Computed values

Calculations on a Ga atom occupying a Si lattice site in TaSiC2 (space group R3m) (1 of 16 replaced) with PBEsol yield an a-axis length of 3.200 angstrom, a cell length c of 16.52 angstrom, an average bond length at the dopant site (4 nearest neighbors) of 2.064 angstrom and a ΔV/V (per-atom volumes) of 0.560 %.
With PBE, we obtain for a (010)-cut slab of PdAuSn8 (approximately 12 Å thick, indexed in the unit cell of the ordered structure) an a-axis length of 6.551 angstrom, a b of 6.636 angstrom, a mean nearest-neighbour distance of 2.813 angstrom and a thickness d from the bottommost to the topmost atom of 8.681 angstrom.